Calculated properties

Compound	Symmetry	Functional	Reflectance at 450 nm [%]	Reflectance at 550 nm [%]	Reflectance at 633 nm [%]	Reflectance at 650 nm [%]
Zr-Pd-In compound ZrPdIn2	Cmcm	r2SCAN meta-GGA	44	53	50	50